First-principles data

Crystal, Space group, Case, Theory, Remark, Result
bare Mo(110), -, "band of the bend of CH bonded to two C and two Mo (mixed with the C-C stretch of CH bonded to two C and two Mo; the 5th highest in wavenumber of 7 such; 2 modes per cell) at the reacting site after the step RuCp2 → Ru(C5H5)* + C5H5*, 1.1 nm² cell", r²SCAN+rVV10, such values missed their lab check in r2SCAN+rVV10; the product may have lower forms, lower end of the band's harmonic frequency range 919 cm⁻¹; harmonic frequency ω of the band's highest-frequency mode 937 cm⁻¹
fluorinated (001) surface of monoclinic HfO₂ with a bridging F coverage of 7.6 nm⁻², -, "surface Hf atom (bonded to 4 O and 2 F, and to Cl of the adsorbate; 1.0 Å below the adsorbate-free surface's top heavy atom; Hf-O 1.93 to 2.24 Å, Hf-F 2.09 to 2.12 Å, Hf-adsorbate Cl 2.97 Å) beside intact adsorbed AlCl3, coverage 0.95 per nm²", HSE06 ΔSCF on r²SCAN+rVV10 geometries, "its lab check passed, but had no case like this; one of several forms of this termination; the surface is metastable, as it has a lower form; less sure for a transition metal in a compound", XPS chemical shift of Hf 4f7/2 from the substrate component 0.20 eV
In-Ga-O in the amorphous phase (In:Ga at. ratio 2:1), -, "Ga atom (neighbours O at 1.89, 1.95, 1.97 and 1.98 Å; H at 1.65 Å; nearest metal Ga at 3.10 Å; 1.65 Å from the defect) at an O vacancy holding one H (charge +1; as H on metal; the missing O was bonded to 1 In and 2 Ga; nearest metals In at 1.6 Å, Ga at 1.9 Å, Ga at 3.2 Å, In at 3.2 Å and Ga at 3.3 Å)", HSE06 on r²SCAN geometries, "such values missed their lab check; a learned potential made the glass; includes a lasting rearrangement of the glass; the sign means little, as η is near 1", ⁷¹Ga quadrupolar coupling constant C_Q 10.0 MHz; quadrupole asymmetry parameter η 0.96
beta-Ga2O3, C2/m, "C on O's site next to Ti on Ga's site, charge 0, spin 1/2, on the Ga site with 6 O at a mean 2.00 Å and the O site with 3 Ga at a mean 1.87 Å, about Cs symmetry, nucleus: O with 2 Ga at 1.85 to 2.00 Å and 1 Ti at 1.92 Å, 2.89 Å from the atom with the most spin, mean of 2 alike", PBEsol on HSE06 geometries, "this charge is never the stable one; the sign means little, as η is near 1", nuclear quadrupole coupling constant of ¹⁷O 3.51 MHz
interstitial C near the interface of SiO2 on the polar faces of 4H-SiC, -, "4.5 Å into the amorphous SiO2 from interface 2, the C face, (000-1), of 4H-SiC against SiO2, bonded to 1 O + 1 Si at charge +2, bonded to 1 O + 2 Si at charge -2", HISS, one site in one model; includes a wider rearrangement of the stack; not converged with the cell's size; the same calculation in HSE06 missed its lab check, "Et − Ev (+2/+1), 4H-SiC 0.03 eV"
clean InP(110) surface, -, "N atom (bonded to P and 3 In of the surface) of reacted NF3 (split into N (on In and P), 2 × F (on P) and F (on In)), coverage 0.68 per nm²", PBEsol ΔSCF on r²SCAN+rVV10 geometries, "its lab check passed, but had no case like this; other products may be lower", "N 1s core ionization energy (relative to the vacuum level of the surface with no adsorbate, calibrated using one experimental peak) 402.21 eV"
BeTe (beryllium telluride), "F4̄3m, cubic", "(110) slab, 20.0 Å slab, relaxed in the 1×1 cell, cut between atomic planes 2.00 Å apart, with Be and Te outermost on both sides, for the Te atom 2.16 Å below the outermost atom", r²SCAN, -, outward relaxation relative to the bulk-terminated position -0.01 angstrom; lateral atomic relaxation from the bulk-truncated position 0.02 angstrom; q_Bader -1.56 e; shortest Te-Be interatomic distance 2.376 angstrom
monoclinic ZrO2, P21/c, "N on O's site next to Sr on Zr's site, charge +2, spin 1/2, on the O site with 3 Zr at a mean 2.09 Å, about C1 symmetry, nucleus: Zr with 7 O at 2.01 to 2.35 Å, 3.15 Å from the atom with the most spin", HSE06, the isotropic part is numerically unsure by about 3 MHz; the isotropic part lacks core polarization, ⁹¹Zr Fermi contact term A_iso -13.9 MHz
"first transition state in the aqueous oxidation of the Si-H bond of Si-H at a corner of a ten-atom cage cut from silicon and capped with H, as on a (111) face (a cluster model of silicon) by ClO⁻", -, "3 further explicit waters, etchant at 1 mol/L, multistep oxidation; at this point: Si-O forms", B3LYP-D4/C-PCM, -, r(Si–H_leaving) 1.487 angstrom; imaginary frequency (absolute value) 74 cm⁻¹; internuclear distance of the nascent Si–O bond 2.490 angstrom; angle between the forming bond and the leaving-group bond 77 °
Co atom dissolved interstitially in amorphous ZnSnO₃, -, Fermi level at mid-gap, PBEsol on r²SCAN geometries, not checked against measurements; a learned potential made the glass, thermodynamically stable charge state 3 e
glassy CaMgSi₂O₆, -, "reaction Ca-O + H2 → Ca-H + H-O of one molecule with one Ca-O bond, at one 2.24 Å bond picked for a low transition state, with the attacked Ca bonded to 5 O, and the leaving O to 1 Si, 1 Mg and 1 Ca at angles of 99° and 107° to the bond", r²SCAN+rVV10, not checked against measurements; a learned potential made the glass; other bonds change too; the search is unsure in glasses with a metal, energy of the pre-reaction complex relative to the gas-phase molecule and the bare glass 0.00 eV
6-layer stack of BN in Ab Bc Ab Bc Ca Bc stacking, -, "sites lettered from the bottom, anions in capitals", optB86b-vdW, not checked against measurements, "electrostatic potential offset of layer 2 relative to layer 1 (averaged over each layer's atoms, layers labelled from the bottom) 156.9 mV; electrostatic potential offset of layer 3 relative to layer 2 (averaged over each layer's atoms, layers labelled from the bottom) -133.2 mV; electrostatic potential offset of layer 4 relative to layer 3 (averaged over each layer's atoms, layers labelled from the bottom) 141.0 mV; electrostatic potential offset of layer 5 relative to layer 4 (averaged over each layer's atoms, layers labelled from the bottom) 138.6 mV; electrostatic potential offset of layer 6 relative to layer 5 (averaged over each layer's atoms, layers labelled from the bottom) -156.9 mV"
gaseous P(SMe)3, -, name: tris(methanethiolato)phosphine, ωB97X-D3(BJ), -, center-to-ligand P-S separation 2.099 angstrom; smallest S–P–S bond angle 94 °; largest sulfur–phosphorus–sulfur bond angle 105 °
Ga-Zn-O in the amorphous phase (Ga:Zn at. ratio 1:5), -, "O atom (neighbours Ga at 1.88 Å (which has 4 O), Zn at 1.95 Å (4 O), Zn at 1.99 Å (4 O), Zn at 2.01 Å (5 O)), defect-free, quenched sample 3", r²SCAN ΔSCF, not checked against measurements; a learned potential made the glass, "O 1s chemical shift in binding energy, referenced to the average of all O sites in the defect-free film 0.13 eV"
Ga-Zn-O in the amorphous phase (Ga:Zn at. ratio 1:2), -, "O atom (bonded to 1 Ga and 2 Zn at 1.80 to 1.95 Å), defect-free, quenched sample 7", r²SCAN, such values missed their lab check; a learned potential made the glass, ¹⁷O NMR quadrupolar coupling parameter C_Q 4.97 MHz; quadrupole asymmetry parameter η 0.47
rutile tin dioxide, -, "Al–Al defect pair (Al_Sn–Al_Sn), charge -1, spin 1/2, about Cs symmetry, nucleus: Al with 6 O at 1.89 to 2.11 Å, part of the defect, 2.11 Å from the atom with the most spin", DD-PBE0 on HSE06 geometries, -, quadrupole coupling constant CQ(²⁷Al) -3.49 MHz; Voronoi spin population of the atom -0.007 electrons